DFT results

r2SCAN run on monoclinic Cu₂S₂Se₂SiZn(110) surface (C2, no. 5), half a plane of Se termination above Cu, from the bulk band edges finished: electron affinity (EA) = 4.35 eV
r2SCAN run on half-Heusler NiSbSc(100) surface (F-43m, no. 216), Ni termination above ScSb, from the bulk band edges finished: electron affinity (EA) = 3.40 eV
HSE06 run on trigonal AlF₆InV(2-1-14) surface (P312, no. 149), F termination above InAlVF₄, from the bulk band edges finished: electron affinity (EA) = 2.12 eV
HSE06 run on hexagonal NiO₃Sr(21-30) surface (P6₃mc, no. 186), O termination above O, Sr and O, from the bulk band edges finished: electron affinity (EA) = 3.84 eV
r2SCAN+U run on rhombohedral HfMnO₃(10-14) surface (R-3, no. 148), O termination above 2 O, from the bulk band edges finished: electron affinity (EA) = 2.23 eV
HSE06 run on orthorhombic FeO₃Tm(001) surface (Pnma, no. 62), 2 O termination above O, from the bulk band edges (remark: 4f levels left out) finished: electron affinity (EA) = 2.97 eV
HSE06 run on InSb2S4Cl (C2/m), (20-1) surface, ending in half a plane of S over Sb2Cl, from the bulk band edges finished: electron affinity (EA) = 3.91 eV
HSE06 run on chromatite (CaCrO₄), (110) slab, 2 O termination above CaCr, from the bulk band edges finished: electron affinity (EA) = 5.01 eV